DFT results

Task: estimate the DFT-PBEsol result for CdHg2S2Se in C2 (remark: without LO-TO splitting).
Answer: highest Γ-point phonon frequency 321 1/cm

Q: What does DFT-r2SCAN give for Hg2Mg2STe2Se in Amm2, #38 (on the lattice of Cd2Mg2STe2Se) (remark: without LO-TO splitting)?
A: The highest Γ-point phonon frequency is 319 1/cm.

Task: estimate the DFT-PBEsol result for Rb2MnI5Br in I4mm, #107 (remark: without LO-TO splitting).
Answer: highest Γ-point phonon frequency 242 1/cm

Q: What does PET-MAD-S 1.6 (machine-learned potential) give for AlGa3N2As2 in P3m1 (remark: without LO-TO splitting)?
A: The highest Γ-point phonon frequency is 647 1/cm.

Q: What does DFT-PBEsol give for D019 WCo3 in P63/mmc (-2% biaxial strain in the (0001) plane) (remark: without LO-TO splitting)?
A: The highest Γ-point phonon frequency is 335 1/cm.

Q: What does rev-vdW-DF2 give for Hf2N (dihafnium nitride) in Pnnm, #58 (remark: without LO-TO splitting)?
A: The highest Γ-point phonon frequency is 551 1/cm.

Q: What does DFT-r2SCAN give for LaO2 in C2/m, #12 (remark: without LO-TO splitting)?
A: The highest Γ-point phonon frequency is 869 1/cm.

Task: estimate the DFT-PBEsol result for MgAl2TiO6 in R3 (-3.6% uniaxial strain along [0001]) (remark: without LO-TO splitting).
Answer: highest Γ-point phonon frequency 724 1/cm